Computed values

crystal	space group	case	method	remark	isotropic ²⁹Si hyperfine coupling a [MHz]	axial ²⁹Si hyperfine coupling b (A∥ = a + 2b) [MHz]
diamond cubic Si	Fd-3m	interstitial Y, charge +2, spin 1/2, about C3v symmetry, nucleus: Si with 4 Si at 2.31 to 2.35 Å, 4.86 Å from the atom with the most spin	DD-PBE0 on HSE06 geometries	the isotropic part lacks core polarization	-14.4	0.02